DFT results

With r2SCAN+rVV10, we obtain for Zn₂Ba₂Sb₂O (P6₃/mmc) (T/K = 300) a lattice thermal conductivity within one 100 nm grain (a) of 2.7 W/(m K), a lattice thermal conductivity within one 100 nm grain (b) of 2.7 W/(m K) and a lattice thermal conductivity within one 100 nm grain (c) of 1.9 W/(m K).

Calculations on MnFeP₂O₈ (Pmn2₁) (T/K = 300) with r2SCAN+U yield a lattice thermal conductivity within one 100 nm grain (a) of 4.0 W/(m K), a lattice thermal conductivity within one 100 nm grain (b) of 2.6 W/(m K) and a lattice thermal conductivity within one 100 nm grain (c) of 3.2 W/(m K).

With r2SCAN+rVV10, we obtain for Nb₃SBr₇ (P3m1) (T/K = 300) a lattice thermal conductivity within one 100 nm grain (a) of 3.5 W/(m K), a lattice thermal conductivity within one 100 nm grain (b) of 3.5 W/(m K) and a lattice thermal conductivity within one 100 nm grain (c) of 0.71 W/(m K).

Calculations on MoGdO₄Cl (C2/m) (T/K = 300) with DFT-r2SCAN yield a lattice thermal conductivity within one 100 nm grain (a) of 1.5 W/(m K), a lattice thermal conductivity within one 100 nm grain (b) of 1.4 W/(m K) and a lattice thermal conductivity within one 100 nm grain (c) of 1.7 W/(m K).

Calculations on CdCu₂SiTe₂S₂ (Fmm2) (T/K = 300) with DFT-r2SCAN yield a lattice thermal conductivity within one 100 nm grain (a) of 1.6 W/(m K), a lattice thermal conductivity within one 100 nm grain (b) of 1.4 W/(m K) and a lattice thermal conductivity within one 100 nm grain (c) of 1.0 W/(m K).

Calculations on AlP (P4₂/mnm) (T/K = 600) with DFT-r2SCAN yield a lattice thermal conductivity within one 100 nm grain (a) of 11 W/(m K), a lattice thermal conductivity within one 100 nm grain (b) of 11 W/(m K) and a lattice thermal conductivity within one 100 nm grain (c) of 17 W/(m K).

With r2SCAN+rVV10, we obtain for Ca₃Sr₃As₄P₂ (P6̄2m) (T/K = 300) a lattice thermal conductivity within one 100 nm grain (a) of 2.1 W/(m K), a lattice thermal conductivity within one 100 nm grain (b) of 2.1 W/(m K) and a lattice thermal conductivity within one 100 nm grain (c) of 2.4 W/(m K).

With DFT-r2SCAN, we obtain for AgCe₃SiS₇ (P6₃) (T/K = 600) a lattice thermal conductivity within one 100 nm grain (a) of 0.68 W/(m K), a lattice thermal conductivity within one 100 nm grain (b) of 0.68 W/(m K) and a lattice thermal conductivity within one 100 nm grain (c) of 1.4 W/(m K).

With DFT-r2SCAN, we obtain for MoYbO₄Cl (P1̄) (T/K = 300) a lattice thermal conductivity within one 100 nm grain (a) of 1.9 W/(m K), a lattice thermal conductivity within one 100 nm grain (b) of 2.1 W/(m K) and a lattice thermal conductivity within one 100 nm grain (c) of 1.9 W/(m K).

Calculations on GaNiF₆ (R3̄) (T/K = 600) with r2SCAN+U yield a lattice thermal conductivity within one 100 nm grain (a) of 4.1 W/(m K), a lattice thermal conductivity within one 100 nm grain (b) of 4.1 W/(m K) and a lattice thermal conductivity within one 100 nm grain (c) of 5.5 W/(m K).

With r2SCAN+U, we obtain for FeAuO4 (I41md) (at 600 K) a lattice thermal conductivity within one 100 nm grain (a) of 4.9 W/(m K), a lattice thermal conductivity within one 100 nm grain (b) of 4.9 W/(m K) and a lattice thermal conductivity within one 100 nm grain (c) of 5.1 W/(m K).

With r2SCAN+U, we obtain for VO₂ (Pnma) (T/K = 600) a lattice thermal conductivity within one 100 nm grain (a) of 3.5 W/(m K), a lattice thermal conductivity within one 100 nm grain (b) of 4.2 W/(m K) and a lattice thermal conductivity within one 100 nm grain (c) of 3.4 W/(m K).